At the r²SCAN level, Ga<sub>2</sub>In<sub>2</sub>Ba<sub>3</sub>Ge<sub>4</sub> (space group P-3m1, No. 164) shows a volume-specific absorption cross-section σ<sub>abs</sub>/V of a small sphere in H₂O (400–700 nm) of 11 μm²/μm³ and a volume-specific absorption cross-section σ<sub>abs</sub>/V of a small sphere in H₂O (700–1350 nm) of 4.5 μm²/μm³.
According to r²SCAN, Mn<sub>4</sub>ZnS<sub>8</sub> (space group F-43m, No. 216) has an average partial charge on zinc by Bader partitioning of 0.96 e, an average partial charge on manganese by Bader partitioning of 1.35 e and an average partial charge on sulfur by Bader partitioning of -0.80 e.
At the r²SCAN level, Zn<sub>5</sub>Ni<sub>4</sub>Mg (space group P4/mmm, No. 123) (remark: elastically unstable) shows a ρ of 7.73 g/cm³.
According to r²SCAN+rVV10 shifted to the HSE06 gap, SrN<sub>2</sub>H<sub>6</sub>Br<sub>2</sub> (space group C2/m, No. 12) has a photon energy hν at the 1 per micron onset of direct absorption of 5.74 eV, a theoretical absorption onset relative to the band gap of 0.06 eV, a photon energy hν at the 10 per micron onset of direct absorption of 6.57 eV, a direct optical absorption coefficient α at λ = 589 nm of 0.00 per μm and a theoretical maximum power conversion efficiency of a 0.5 μm thick solar cell from direct absorption of 0.0 %.